First-principles data

compound; system; method; remark; result
Si-O hydrolysis step in acidic wet etching of SiO2 (modeled by the Si(OSiH3)2(OH)-OH cluster) with aqueous H3O⁺; with 3 extra explicit water molecules and 1 M etchant, via an associative route; LC-ωPBE-D3(BJ)/SMD//B3LYP-D4; "this method missed its lab check; probably too high, as the hydronium must stay beside the bond"; "Gibbs free energy of the reactant complex relative to the separated reactants at 25 °C 36.8 kJ/mol; ΔG‡(TS1) vs. separated reactants (Si–O formation, 25 °C) 72.5 kJ/mol; ΔG(INT) vs. separated reactants (adduct, 25 °C) 65.3 kJ/mol; ΔG‡(TS2) with respect to the separated reactants for Si–O bond scission at 25 °C 69.8 kJ/mol; product-complex free energy at 25 °C, referenced to the free reactants 36.2 kJ/mol"
H2O2-induced Hf–N bond breaking without O–O dissociation at an oxidized hafnium nitride surface in water (cluster model: Hf(OH)3-NH2); extra explicit waters: 3, etchant: 1 M, path: new group binds to the metal first; LC-ωPBE-D3(BJ)/SMD//B3LYP-D4; "this method missed its lab check; includes the metal's uptake of water; the metal may hold too few waters"; "Gibbs free energy of the reactant complex relative to the separated reactants at 25 °C -124.5 kJ/mol; ΔG‡(TS1) vs. separated reactants (Hf–O formation, 25 °C) -85.5 kJ/mol; relative Gibbs energy of intermediate 1 (bond intact, new group other than H2O on the metal center, 25 °C, separated reactants = 0) -108.1 kJ/mol; ΔG‡ of TS2 (2 H transfers) measured from the separated reactants at 25 °C -87.6 kJ/mol; ΔG of the second intermediate vs. separated reactants (bond intact, new ligand other than H2O on the metal, 25 °C) -122.5 kJ/mol; ΔG(TS3, 2 H transfers) vs. separated reactants at 25 °C -109.0 kJ/mol"
Hf-N scission by H3PO4 at an oxidized Hf nitride surface (aqueous, cluster model Hf(OH)3-NHHf(OH)3); extra explicit waters: 3, etchant: 1 M, path: new group binds to the metal first; LC-ωPBE-D3(BJ)/SMD//B3LYP-D4; "this method missed its lab check; includes the metal's uptake of water; the metal may hold too few waters; forms with a further bridge, which can be much lower, were left out"; "Gibbs free energy of the reactant complex relative to the separated reactants at 25 °C -186.3 kJ/mol; ΔG‡(TS1) vs. separated reactants (Hf–O formation, 25 °C) -170.2 kJ/mol; relative Gibbs energy of intermediate 1 (bond intact, new group other than H2O on the metal center, 25 °C, separated reactants = 0) -219.5 kJ/mol; Gibbs free energy of TS2 (Hf–O bond formation) relative to the separated reactants at 25 °C -196.4 kJ/mol; ΔG of the second intermediate vs. separated reactants (bond intact, new ligand other than H2O on the metal, 25 °C) -239.3 kJ/mol"
Si(OSiH3)(OH)2–CH3 + H3PO4 (aqueous Si–C cleavage, low-k organosilicate cluster model); explicit solvation by 3 extra waters, 1 molar etchant, direct channel, not via an adduct; PBE0-D3(BJ)/SMD//B3LYP-D4; this method missed its lab check; "Gibbs free energy of the reactant complex relative to the separated reactants at 25 °C 6.6 kJ/mol; GTS − G_reactants (separated reactants) for Si-O formation with Si-C scission and 3 H transfers at 25 °C 175.9 kJ/mol; product-complex free energy at 25 °C, referenced to the free reactants -76.0 kJ/mol"
aqueous oxidation of the Ge-Ge bond of Ge(OGeH3)2(GeH3)-GeH3 (a cluster model of germanium under its native oxide) by HO2⁻; 3 additional explicit water molecules, 1 M etchant, stepwise oxidation; r2SCAN-D4/SMD//B3LYP-D4; this method missed its lab check; "Gibbs free energy of the reactant complex relative to the separated reactants at 25 °C 16.9 kJ/mol; ΔG(INT) vs. separated reactants (adduct, 25 °C) 10.0 kJ/mol; G(TS2) − G(separated reactants) at 25 °C (TS2: Ge–O formation, Ge–Ge and O–O cleavage) 26.7 kJ/mol; product-complex free energy at 25 °C, referenced to the free reactants -362.9 kJ/mol"
scission by aqueous OH⁻ of the Hf–N bond in a HfF3-NH2 cluster modeling the oxidized surface of hafnium nitride; 3 extra explicit H2O, [etchant] = 1 M, hydrolysis pathway; ωB97M-V/C-PCM//B3LYP-D4; "this method missed its lab check; includes the metal's uptake of water; the metal may hold too few waters"; "Gibbs free energy of the reactant complex relative to the separated reactants at 25 °C -248.3 kJ/mol; transition-state Gibbs energy with respect to the separated reactants (Hf–N scission, 25 °C) -196.0 kJ/mol; product-complex free energy at 25 °C, referenced to the free reactants -237.5 kJ/mol"
aqueous cleavage of the Si-Si bond of SiF3-SiH2BH3⁻ (a cluster model of boron-doped silicon) by water; associative mechanism, in pure water, 3 extra water molecules treated explicitly; LC-ωPBE-D3(BJ)/SMD//B3LYP-D4; this method missed its lab check; "Gibbs free energy of the reactant complex relative to the separated reactants at 25 °C 25.2 kJ/mol; Gibbs free energy of the first transition state (Si-O bond formation and 2 H transfers) relative to the separated reactants at 25 °C 59.7 kJ/mol; ΔG(INT) vs. separated reactants (adduct, 25 °C) 40.5 kJ/mol; relative Gibbs free energy of transition state 2 at 25 °C (Si–Si bond cleavage and H transfer, separated reactants taken as zero) 142.8 kJ/mol; product-complex free energy at 25 °C, referenced to the free reactants -69.4 kJ/mol"
Si-O bond breaking by H3PO4(aq) in SiO2 modeled as a Si(OSiH3)(OH)2-OSiH3 cluster; with 6 extra explicit water molecules and 1 M etchant, via an associative route; r2SCAN-D4/SMD//B3LYP-D4; this method missed its lab check; "Gibbs free energy of the reactant complex relative to the separated reactants at 25 °C 16.4 kJ/mol; ΔG‡(TS1) vs. separated reactants (Si–O formation, 25 °C) 62.5 kJ/mol; G_rel of the 1st intermediate (adduct, T = 25 °C, referenced to separated reactants) 51.9 kJ/mol; relative Gibbs energy of TS2 (hydrogen transfer, 25 °C, separated reactants as zero) 66.3 kJ/mol; ΔG(IM2) relative to isolated reactants (adduct, T = 25 °C) 61.5 kJ/mol; Gibbs energy ΔG of the Si–O bond-breaking transition state TS3 at 25 °C referenced to infinitely separated reactants 65.8 kJ/mol"
the aqueous cleavage of the B-O bond of B(OH)2-OSi(OH)3 (a cluster model of borosilicate glass) by H3PO4; no further explicit waters, etchant at 1 mol/L, associative path; r2SCAN-D4/SMD//B3LYP-D4; this method missed its lab check; "Gibbs free energy of the reactant complex relative to the separated reactants at 25 °C -1.4 kJ/mol; Gibbs free energy difference ΔG at 25 °C of transition state 1 (B-O formation accompanied by H transfer) with respect to the sum of the isolated reactants 45.1 kJ/mol; ΔG(INT) vs. separated reactants (adduct, 25 °C) 45.6 kJ/mol; ΔG‡(TS2) with respect to the separated reactants for B–O bond scission at 25 °C 48.6 kJ/mol; product-complex free energy at 25 °C, referenced to the free reactants 14.9 kJ/mol"
cleavage of the Sn–O bond by aqueous OH⁻ in the Sn(OH)3-OSn(OH)3 cluster model of SnO2; 3 extra explicit H2O, [etchant] = 1 M, hydrolysis pathway; r2SCAN-D4/SMD//B3LYP-D4; "this method missed its lab check; includes the metal's uptake of water; the metal may hold too few waters; forms with a further bridge, which can be much lower, were left out"; "Gibbs free energy of the reactant complex relative to the separated reactants at 25 °C -160.9 kJ/mol; transition-state Gibbs energy with respect to the separated reactants (Sn–O scission, 25 °C) -115.5 kJ/mol; product-complex free energy at 25 °C, referenced to the free reactants -117.1 kJ/mol"
the aqueous cleavage of the Si-N bond of Si(OH)3-NHSiH3 (a cluster model of silicon nitride) by HF; 1 further explicit water, etchant at 1 mol/L, associative path; ωB97M-V/SMD//B3LYP-D4; this method missed its lab check; "Gibbs free energy of the reactant complex relative to the separated reactants at 25 °C 23.3 kJ/mol; ΔG‡(TS1) vs. separated reactants (Si–F formation, 25 °C) 61.7 kJ/mol; ΔG(INT) vs. separated reactants (adduct, 25 °C) -18.3 kJ/mol; ΔG‡(TS2) with respect to the separated reactants for Si–N bond scission at 25 °C -14.3 kJ/mol; product-complex free energy at 25 °C, referenced to the free reactants -36.1 kJ/mol"
aqueous H2O2/F⁻ oxidation of the Si-Ge bond in a Si(OH)3-GeH3 cluster representing SiGe; microsolvated by 3 additional waters, 1 M etchant with its components preassociated, oxidation via a stepwise route; ωB97M-V/SMD//B3LYP-D4; this method missed its lab check; "Gibbs free energy of the reactant complex relative to the separated reactants at 25 °C 3.1 kJ/mol; ΔG‡(TS1) vs. separated reactants (Si–F formation, 25 °C) 26.2 kJ/mol; G_rel of the 1st intermediate (adduct, T = 25 °C, referenced to separated reactants) 16.1 kJ/mol; ΔG‡(TS2) with respect to the separated reactants for Si–Ge bond scission at 25 °C 27.4 kJ/mol; second-intermediate free energy referenced to the free reactants (bond broken, entering group bonded to the centre, 25 °C) -4.2 kJ/mol; Gibbs energy of the third transition state relative to the separated reactants (Ge-O forms, O-O breaks and H transfer, 25 °C) 45.0 kJ/mol"
aqueous cleavage of the B-O bond of [BF3-OH]⁻ by HF with H3O⁺; explicit solvation by 3 extra waters, 1 molar etchant in preassociated form, direct channel, not via an adduct; r2SCAN-D4/SMD//B3LYP-D4; this method missed its lab check; Gibbs free energy of the reactant complex relative to the separated reactants at 25 °C -7.2 kJ/mol
Mo-O hydrolysis step in acidic wet etching of MoO3 (modeled by the MoO2(OH)-OMoO2OH cluster) with aqueous H3O⁺; 2 extra explicit H2O, [etchant] = 1 M, hydrolysis pathway; ωB97M-V/C-PCM//B3LYP-D4; "this method missed its lab check; includes the metal's uptake of water; the metal may hold too few waters; forms with a further bridge, which can be much lower, were left out"; "Gibbs free energy of the reactant complex relative to the separated reactants at 25 °C 10.5 kJ/mol; ΔGTS (relative to separated reactants, Mo-O breaking, H transfer, T = 25 °C) 28.1 kJ/mol; product-complex free energy at 25 °C, referenced to the free reactants 33.1 kJ/mol"
Ge(SiH3)2(OH)–SiH3 + H2O (aqueous Ge–Si cleavage assisted by H3PO4, SiGe cluster model); explicit solvation by 3 extra waters, 1 molar etchant, direct channel, not via an adduct; PBE0-D3(BJ)/SMD//B3LYP-D4; this method missed its lab check; "Gibbs free energy of the reactant complex relative to the separated reactants at 25 °C 13.5 kJ/mol; relative Gibbs energy of the TS at 25 °C (Ge-O formation, Ge-Si cleavage and 2 H transfers, separated reactants = 0) 162.8 kJ/mol; product-complex free energy at 25 °C, referenced to the free reactants 16.7 kJ/mol"
the aqueous cleavage of the Si-O bond of Si(C2H5)(CH3)2-OSiH3 (a cluster model of a silylated oxide or low-k film) by water; 3 further explicit waters, in pure water, direct path with no adduct; ωB97M-V/C-PCM//B3LYP-D4; this method missed its lab check; "Gibbs free energy of the reactant complex relative to the separated reactants at 25 °C 27.5 kJ/mol; Gibbs energy of the transition state relative to the separated reactants (Si-O forms and Si-O breaks, 25 °C) 157.9 kJ/mol; product-complex free energy at 25 °C, referenced to the free reactants 31.4 kJ/mol"